wurtzite gallium nitride, Cd–vacancy complex (Cd(Ga)–V(N)), μ_tot(q = +2) = 0 μB, μ_tot(q = +1) = 1 μB
functional: r²SCAN
remark: one charge is never the lowest (negative U); such values missed their lab check
relaxation energy (charge +2, from the geometry of charge +1): 0.66 eV
Huang Rhys factor (charge +2, from the geometry of charge +1): 36
effective phonon energy (charge +2, along the +2/+1 configuration coordinate): 15 meV
relaxation energy (charge +1, from the geometry of charge +2): 0.84 eV
Huang Rhys factor (charge +1, from the geometry of charge +2): 43
effective phonon energy (charge +1, along the +2/+1 configuration coordinate): 17 meV

beta-silicon nitride, Cd atom occupying a Si lattice site (Cd(Si)), μ_tot(q = +1) = 1 μB, μ_tot(q = 0) = 2 μB
functional: DD-r²SCAN
remark: the spin is unsure; a lower electronic state was found; such values missed their lab check
relaxation energy (charge 0, from the geometry of charge +1): 4.23 eV

4H-SiC [P63mc], S on Si's site, on the quasi-cubic site of Si, net spin 0 μB at charge +2 and 1 μB at charge +1
functional: DD-r²SCAN
remark: the same atoms are lower as another defect; such values missed their lab check
relaxation energy (charge +2, from the geometry of charge +1): 1.30 eV
Huang Rhys factor (charge +2, from the geometry of charge +1): 18
effective phonon energy (charge +2, along the +2/+1 configuration coordinate): 72 meV
relaxation energy (charge +1, from the geometry of charge +2): 0.90 eV
Huang Rhys factor (charge +1, from the geometry of charge +2): 18
effective phonon energy (charge +1, along the +2/+1 configuration coordinate): 48 meV

monoclinic HfO2 [P21/c], interstitial Rh, net spin 0 μB at charge +3 and 1 μB at charge +2
functional: HISS
remark: a lower electronic state was found; an unsure charge correction; such values missed their lab check
relaxation energy (charge +3, from the geometry of charge +2): 1.85 eV
Huang Rhys factor (charge +3, from the geometry of charge +2): 47
effective phonon energy (charge +3, along the +3/+2 configuration coordinate): 36 meV
relaxation energy (charge +2, from the geometry of charge +3): 2.43 eV
Huang Rhys factor (charge +2, from the geometry of charge +3): 61
effective phonon energy (charge +2, along the +3/+2 configuration coordinate): 37 meV

diamond-cubic germanium, H at an interstitial site (H(i)), μ_tot(q = 0) = 1 μB, μ_tot(q = -1) = 0 μB, q = 0 in a metastable atomic configuration
functional: HSE06
remark: one charge is never the lowest (negative U); from an extrapolated curve; such values missed their lab check
relaxation energy (charge 0, from the geometry of charge -1): 0.10 eV
Huang Rhys factor (charge 0, from the geometry of charge -1): 7.6

α-alumina [R-3c], Cd atom occupying an Al lattice site (Cd(Al)), μ_tot(q = +1) = 2 μB, μ_tot(q = 0) = 1 μB
functional: HSE06
remark: such values missed their lab check
relaxation energy (charge +1, from the geometry of charge 0): 0.77 eV
Huang Rhys factor (charge +1, from the geometry of charge 0): 12
effective phonon energy (charge +1, along the +1/0 configuration coordinate): 45 meV
relaxation energy (charge 0, from the geometry of charge +1): 0.82 eV
Huang Rhys factor (charge 0, from the geometry of charge +1): 13
effective phonon energy (charge 0, along the +1/0 configuration coordinate): 48 meV

zinc-blende GeSi, Si vacancy (V(Si)), ordered alloy, total magnetic moment 2 μB for q = -2 and 1 μB for q = -3
functional: HISS
remark: the spin is unsure; one charge would lose its carrier to a band; such values missed their lab check
relaxation energy (charge -2, from the geometry of charge -3): 0.18 eV
Huang Rhys factor (charge -2, from the geometry of charge -3): 15
effective phonon energy (charge -2, along the -2/-3 configuration coordinate): 13 meV
relaxation energy (charge -3, from the geometry of charge -2): 0.18 eV
Huang Rhys factor (charge -3, from the geometry of charge -2): 14
effective phonon energy (charge -3, along the -2/-3 configuration coordinate): 13 meV

wurtzite ZnO [P63mc], vacancy of Zn, net spin 1 μB at charge -1 and 0 μB at charge -2
functional: DD-r²SCAN
remark: such values missed their lab check
relaxation energy (charge -1, from the geometry of charge -2): 0.75 eV
Huang Rhys factor (charge -1, from the geometry of charge -2): 23
effective phonon energy (charge -1, along the -1/-2 configuration coordinate): 27 meV
relaxation energy (charge -2, from the geometry of charge -1): 0.98 eV
Huang Rhys factor (charge -2, from the geometry of charge -1): 26
effective phonon energy (charge -2, along the -1/-2 configuration coordinate): 33 meV